{"formula": "Cd3Zn4Se7", "sg": "R3m", "case": "+1% biaxial strain in the (0001) plane", "xc": "r²SCAN", "lowest optical phonon at the zone centre (negative if imaginary) [cm⁻¹]": 21.55}